First-principles data

Rb6H2ICl3 (C2/m, no. 12) by r²SCAN + SOC => spin-splitting energy ΔE (VB) 0.00 meV, spin-splitting parameter α of the valence band 0.00 eV Å, conduction-band spin splitting Δc 0.00 meV, conduction-band spin-splitting constant α 0.00 eV Å
ordered Rb1.5Na0.5BeF4 (P-3m1, no. 164) by r²SCAN + SOC => spin-splitting energy ΔE (VB) 0.00 meV, spin-splitting parameter α of the valence band 0.00 eV Å, conduction-band spin splitting Δc 0.00 meV, conduction-band spin-splitting constant α 0.00 eV Å